DFT results

Compound; Symmetry; System; Theory; Remark; Result
FeCo6Pd2; C2/m, no. 12; -; DFT-PBEsol; -; magnetic moment 1.49 μB/atom
Ga7NiSb8; P-4m2, no. 115; pair in the far arrangement; DFT (LDA); doubtful: it includes the strain energy of another functional's geometry; interaction energy of the pair (negative for attraction) -0.154 eV
Rb2SrSn2Se4; C2/m, no. 12; (0 1 0)-oriented surface, 4.2 Å slab; PET-OMat-S (machine-learned potential); -; surface energy 0.20 J/m2
SnBi2As; C2/m, no. 12; -; DFT-PBEsol; -; volume 28.4 Å³/atom
Ti3Ga; -; (111) film, about 9 Å thick, with Al for the outermost Ga; DFT-PBEsol; -; magnetic moment 0.26 μB/atom
Ta4Ru; I4/m, no. 87; (1 1 0)-oriented surface, 5.1 Å slab; PET-OMAD-S (machine-learned potential); -; surface energy 3.17 J/m2
TaNiGa; P-6m2, no. 187; -; DFT-PBEsol; -; calculated band gap 0.00 eV
K2AuBr5; C2/m, no. 12; -; DFT-PBEsol; doubtful; electron effective mass 0.18 m_e